{"compound": "MgCd2Zn2HgO6", "space_group": "Cm", "method": "SevenNet-l3i5 (machine-learned potential)", "energy of formation [eV/atom]": -1.25}
{"compound": "wurtzite aluminum nitride", "space_group": "P63mc", "method": "GW (G0W0 from PBE)", "calculated smallest direct gap [eV]": 5.461, "measured": "band gap = 6.1 eV (wurtzite, 0 K)"}
{"compound": "trigonal ordered ZnS0.5Se0.5", "space_group": "P3m1", "system": "ε_biax = +2% in the (0001) plane", "method": "DFT-LDA", "lowest optical phonon at the zone centre (negative if imaginary) [cm⁻¹]": 59.70}
{"compound": "orthorhombic NbMoReWS8", "space_group": "Pmm2", "system": "ε_biax = +2% in the (010) plane", "method": "r²SCAN+D3(BJ)", "density of states within about 0.4 eV of the Fermi level [states/eV per atom]": 0.303, "energy relative to the unstrained cell [meV/atom]": 10.88, "mean in-plane stress, positive in tension [GPa]": 4.957}